WC gives MnSnGe (P4/nmm) (remark: not the ground state) a DOS near EF (about ±0.2 eV) of 0.671 states/eV per atom, a spin polarization near EF of -30.82 % and a maximum local spin moment of 3.047 μ_B. DFT-LDA predicts that the (001) face of monoclinic Co₃Se₄ (5.3 Å film) has a DOS near EF (about ±0.2 eV) of 0.987 states/eV per atom, a spin polarization near EF of 2.02 % and a maximum local spin moment of 0.314 μ_B. r²SCAN+rVV10 predicts that an atomically thin sheet of HfSnS₂Se₂ (P2/m) (3 layers) (remark: doubtful) has a DOS near EF (about ±0.2 eV) of 0.072 states/eV per atom. WC predicts that a slab cut parallel to the (111) plane of TiH₂ (about 10 Å thick, with Br for the outermost H) has a DOS near EF (about ±0.2 eV) of 0.485 states/eV per atom.